1. hydroxylated monoclinic HfO2(-111) with 2.3 singly coordinated and 2.3 bridging OH groups per nm², recoil ejection of O from the surface, kick along the outward normal to the O atom, which has 3 O-Hf bonds to the surface and lies 1.75 Å below the highest atom, 1.31 nm² cell at 0 K: r2SCAN molecular dynamics (remark: not checked against measurements) estimated kinetic energy remaining in the outward motion of O once free of the surface, given a recoil of 10.97 eV 0.58 eV, estimated kinetic energy remaining in the outward motion of O once free of the surface, given a recoil of 13.84 eV 3.51 eV